Simulation summary

At the r2SCAN+U level, ordered Cs0.5Li0.5VSi2O6 (C2/m) shows a magnetic moment per atom of 0.00 μ_B/atom.
According to DFT-r2SCAN, Au1 Mn1 (P4/mmm) has a magnetic moment per atom of 0.00 μ_B/atom.
According to DFT-r2SCAN, Pt3 Rh1 W2 (Pmm2) has a magnetic moment per atom of 0.00 μ_B/atom.
At the DFT-r2SCAN level, Hf1 N4 Nb2 O1 (Cmc21) shows a magnetic moment per atom of 0.00 μ_B/atom.
According to DFT-r2SCAN, YCo3O6 (C2/c) has a magnetic moment per atom of 0.00 μ_B/atom.
At the DFT-r2SCAN level, Ba4Ga5AlO12Te (I-4) shows a magnetic moment per atom of 0.00 μ_B/atom.
According to DFT-r2SCAN, O6 Pb1 Rh2 Ti1 (C2/m) has a magnetic moment per atom of 0.00 μ_B/atom.
At the DFT-r2SCAN level, Ba1 Lu1 O6 Pb1 Ta1 (R3) shows a magnetic moment per atom of 0.00 μ_B/atom.
At the r2SCAN+U level, hexagonal DyMnO3 (P63cm) (remark: 4f moments left out; the magnetic order is undecided) shows a magnetic moment per atom of 0.27 μ_B/atom.
According to DFT-r2SCAN, As3 Lu3 Te1 Zn1 (I-43m) has a magnetic moment per atom of 0.00 μ_B/atom.
According to DFT-r2SCAN, Au3 Pt9 Sb16 Y3 Zr9 (R3m) has a magnetic moment per atom of 0.00 μ_B/atom.
According to r2SCAN+rVV10, orthorhombic perovskite AgNbO3 (Pbcm) has a magnetic moment per atom of 0.00 μ_B/atom.
At the DFT-r2SCAN level, Cu6Cr3RhMo4O24 (P1) shows a magnetic moment per atom of 0.08 μ_B/atom.
At the r2SCAN+rVV10 level, As4 Ga2 Ge1 Zn1 (I-42m) shows a magnetic moment per atom of 0.00 μ_B/atom.
At the DFT-r2SCAN level, Al1 Hg1 Sb1 Te1 (R3m) shows a magnetic moment per atom of 0.00 μ_B/atom.
According to r2SCAN+rVV10, Ag1 Ge1 Mg2 Pd1 Sb1 (R3m) has a magnetic moment per atom of 0.00 μ_B/atom.
At the DFT-HSE06 level, LaNbO3(TeO3) (P-1) shows a magnetic moment per atom of 0.00 μ_B/atom.
At the DFT-r2SCAN level, Mn4Co8ZnGaSn2 (P4/mmm) shows a magnetic moment per atom of 1.32 μ_B/atom.
According to DFT-r2SCAN, As2 Be1 O6 (P42/mnm) has a magnetic moment per atom of 0.00 μ_B/atom.
According to DFT-r2SCAN, K1 O6 Pb1 Ta1 Ti1 (P4/mmm) has a magnetic moment per atom of 0.00 μ_B/atom.
At the r2SCAN+rVV10 level, As1 Mg3 Sb1 (P3m1) shows a magnetic moment per atom of 0.00 μ_B/atom.
At the DFT-r2SCAN level, NiRuSi4 (P4/mmm) shows a magnetic moment per atom of 0.00 μ_B/atom.
At the r2SCAN+U level, Cu4 Ge1 O4 (I41/a) shows a magnetic moment per atom of 0.00 μ_B/atom.
According to DFT-r2SCAN, Cu1 Li2 S2 Se2 V1 (Pmm2) has a magnetic moment per atom of 0.00 μ_B/atom.
At the r2SCAN+rVV10 level, BaIn2O4 (P21/c) shows a magnetic moment per atom of 0.00 μ_B/atom.
According to DFT-r2SCAN, Zn2Ga3RhO8 (R-3m) has a magnetic moment per atom of 0.00 μ_B/atom.
At the DFT-HSE06 level, F2 O8 Ta3 Tl1 (Cmmm) shows a magnetic moment per atom of 0.00 μ_B/atom.
According to DFT-r2SCAN, Mg1 Nb4 Se8 (F-43m) has a magnetic moment per atom of 0.00 μ_B/atom.
According to DFT-HSE06, Ga3 O6 Tl1 (Cm) has a magnetic moment per atom of 0.00 μ_B/atom.
At the optB86b-vdW level, Cu4Se3 (R-3m) shows a magnetic moment per atom of 0.00 μ_B/atom.
According to DFT-r2SCAN, Ge2 Nb2 V1 (P4/mbm) has a magnetic moment per atom of 0.18 μ_B/atom.
According to r2SCAN+rVV10, As2 Cd3 Si2 Te4 (I-42d) has a magnetic moment per atom of 0.00 μ_B/atom.